| Compound | Space group | System | Theory | Average DOS within approximately ±0.4 eV of the Fermi level [states/eV per atom] |
|---|---|---|---|---|
| ordered PtS0.5Se1.25Te0.25 | #156 | (0001) in-plane biaxial strain of +1% | TM | 0.275 |